ZnPbPSb in #25 by revPBE -> mean Fermi velocity ⟨v_F⟩ 4.255 10⁵ m/s
YPtSn2 in P4/mmm by WC (remark: doubtful) -> mean Fermi velocity ⟨v_F⟩ 6.445 10⁵ m/s